Computed values

According to r²SCAN, tetragonal CsClO4 (cesium perchlorate) (P4/n, no. 85) has a total magnetic moment per atom of 0.00 μB/atom. According to r²SCAN, the orthorhombic ordered Sn0.5Ge0.5 (102) surface (Pmma, no. 51) has a work function Φ of 4.39 eV. At the r²SCAN level, LaCmAu2 (Amm2) (transition: Néel) shows a ΔE (magnetically ordered → spin-disordered) of 18 meV per spin, a fraction of the local moment magnitude retained in the spin-disordered state of 100 % and a pressure change on spin disordering of 0.0 GPa. According to r²SCAN, tetragonal Mg2Pd6Ag (P4_2/mnm, no. 136) has a bulk modulus B0 of 138 GPa.